Computed values

compound  symmetry  case  functional  remark  result
EuHfS3  Pnma, No. 62  (100) surface plane, thickness t = 14.1 Å  PET-OMat-S (machine-learned potential)  -  surface energy per unit area 0.6 J/m²
NaSr2RuO6  P21/c, No. 14  neutral Na-on-Ru antisite, relative to the pure elements, supercell of 40 atoms  PET-OMat-S (machine-learned potential)  -  E_form 8.0 eV
Hf2CoAu  P21/m, No. 11  -  DFT (r2SCAN)  -  lattice parameter a 5.532 Å; lattice constant b 4.176 Å; c-axis length 6.747 Å; D_calc 14.30 g/cc; average nearest-neighbor distance 2.645 Å; interaxial angle β in the conventional cell 114.1 °
Al3As2Sb  Pmn21  (010) surface, 12.4 Å film  hybrid DFT (HSE06)  -  E_vac − E_CBM 4.1 eV
Ti7Nb3  C2/m  (100) surface, 13.0 Å film  DFT (r2SCAN)  doubtful: it includes the strain energy of another functional's geometry  surface energy per unit area 2.2 J/m²
La7Bi3N2  I4/mmm, No. 139  -  hybrid DFT (HSE06)  -  density of states within about 0.4 eV of the Fermi energy 0.614 states/eV per atom
Ga2B2P3Sb  P1, No. 1  neutral vacant P site (site 2 of 6), simulation box of 32 atoms  hybrid DFT (HSE06)  -  calculated widest band gap in the vicinity of the Fermi level 0.225 eV; calculated E_LUMO − E_HOMO 0.000 eV
CrGaB2O6  R-3, No. 148  neutral vacant B site, simulation box of 40 atoms  PBEsol+DMFT  -  max. long-lived d moment (PM state) 2.975 μ_B; largest instantaneous d-shell magnetic moment 3.113 μ_B
VCrPt2  P4/mmm, No. 123  -  DFT (LDA)  doubtful  density of states within about 0.4 eV of the Fermi energy 0.819 states/eV per atom; spin polarization near the Fermi level -1.64 %; maximum atom-resolved spin moment 1.529 μ_B; enthalpy of mixing ΔH_mix from the P4/mmm end members VPt and CrPt -40.20 meV per atom
NaO2Cl  C2/c  (100) surface, 14.5 Å film  DFT (r2SCAN)  -  surface energy per unit area 0.2 J/m²
CrPtPd6  P4/mmm  neutral Pt-on-Pd antisite (site 1 of 2), 32-atom cell, from the pure elements  hybrid DFT (HSE06)  doubtful: it includes the strain energy of another functional's geometry  E_form -0.2 eV
Sr2Pt3AuSi4  P-4m2, No. 115  -  DFT (r2SCAN)  -  density of states within about 0.4 eV of the Fermi energy 0.402 states/eV per atom
La4SbTe7  P-4m2, No. 115  neutral vacant La site (next to 9 Te), simulation box of 24 atoms  DFT (r2SCAN)  -  average displacement of first-nearest-neighbor atoms away from the defect site 0.017 Å; max. displacement of host atoms 0.137 Å
Sc4TiO4Se4  C2/m, No. 12  -  DFT (r2SCAN)  -  ΔH_f -2.7 eV atom⁻¹
Ni2H  P-3m1, No. 164  (10-11) surface plane, thickness t = 9.6 Å  hybrid DFT (HSE06)  doubtful  vacuum work function 4.4 eV
Fr3OI  P63/mmc, No. 194  -  TM  doubtful  orientationally averaged effective hole mass (harmonic average) 1.965 mₑ
TaNb5C3  R3, No. 146  Ti-on-Ta substitution, substituted fraction x = 1/4  vdW-DF2  -  density of states within about 0.4 eV of the Fermi energy 0.516 states/eV per atom
Ta2VPd9  P4/mmm  -  DFT (r2SCAN)  not the ground state  spin polarization near the Fermi level 26.83 %; maximum atom-resolved spin moment 2.426 μ_B
cubic perovskite BaNbO3  -  N-on-O substitution, substituted fraction x = 1/24  DFT (r2SCAN)  -  lattice parameter a 4.100 Å; mean dopant-site bond length (CN = 2) 1.979 Å; relative change in mean atomic volume 0.038 %
FeSO4  Pmn21  (100) surface, 5.9 Å film  PBEsol+DMFT  not the ground state  max. long-lived d moment (PM state) 3.886 μ_B; largest instantaneous d-shell magnetic moment 3.901 μ_B
YZnAsO  R-3m  neutral As vacancy, 32-atom cell, from the pure elements  DFT (r2SCAN)  doubtful  E_form 2.8 eV
Ba3YHf2O9  P-3m1, No. 164  neutral vacant Ba site (site 1 of 2), simulation box of 30 atoms  r²SCAN+rVV10  -  density of states within about 0.4 eV of the Fermi energy 0.858 states/eV per atom
Nb4GaGe  P4/mcc, No. 124  (101) surface plane, thickness t = 6.0 Å  hybrid DFT (HSE06)  -  density of states within about 0.2 eV of the Fermi energy 0.542 states/eV per atom
SrAg2GaGe  I4mm, No. 107  (100) surface plane, thickness t = 9.0 Å  DFT (PBEsol)  -  surface energy per unit area 1.0 J/m²
ordered W0.1Mo0.9  P4/mmm, No. 123  (110) surface plane, thickness t = 8.9 Å  hybrid DFT (HSE06)  doubtful: it includes the strain energy of another functional's geometry  surface energy per unit area 3.3 J/m²
UCoGa5  P4/mmm, No. 123  neutral Co interstitial, simulation box of 28 atoms  DFT (r2SCAN)  doubtful  total spin moment per cell 10.43 μ_B
YRuZn2  I4/mmm, No. 139  (100) surface plane, thickness t = 6.0 Å  DFT (r2SCAN)  -  surface energy per unit area 1.6 J/m²
In2Al  C2/c, No. 15  (001) surface plane, thickness t = 11.1 Å  DFT (PBEsol)  -  vacuum work function 4.0 eV
Mg8ScPt6  R-3, No. 148  (10-11) surface plane, thickness t = 12.3 Å  hybrid DFT (HSE06)  -  density of states within about 0.2 eV of the Fermi energy 0.328 states/eV per atom
ordered Ta0.5Nb0.5WCo6  P3m1, No. 156  neutral vacant W site (site 2 of 2), simulation box of 48 atoms  r²SCAN+rVV10  -  density of states within about 0.4 eV of the Fermi energy 0.683 states/eV per atom; spin polarization near the Fermi level -42.88 %; total spin moment per cell 23.44 μ_B; maximum atom-resolved spin moment 1.384 μ_B
AsSe2  -  neutral vacant As site in a sheet, supercell of 30 atoms, under selenium-rich conditions  DFT (PBEsol)  doubtful  E_form 1.8 eV
Mg3Ni2In2  R-3m, No. 166  (10-11) surface plane, thickness t = 11.5 Å  rev-vdW-DF2  doubtful: the cells may differ in a second way, such as a distortion that only some of them made, so their differences needn't come from the stated change  vacuum work function 3.7 eV